First-principles data

the GeO₄Si(110) surface [C222₁] (10.2 Å thick) was studied in MACE-MPA-0 (machine-learned potential), where its surface energy γ equals 1.06 J/m2.

cubic boron antimonide was studied in DFT (r2SCAN), where its cell volume per atom equals 18.1 Å3/atom.

Within DFT (PBE), an Ag-for-Ni substitution in C15 Ni₂Sc (1 out of 16) is found to have a mean density of states in a window of roughly ±0.4 eV centred on E_F of 0.819 states/eV per atom.

Within DFT (PBEsol), Co₈Cu₂TaTi [R3m] is found to have a mean density of states in a window of roughly ±0.4 eV centred on E_F of 1.250 states/eV per atom, a spin polarisation of the electronic states near the Fermi level of -47.73 % and a maximum atom-resolved spin moment of 0.973 μ_B.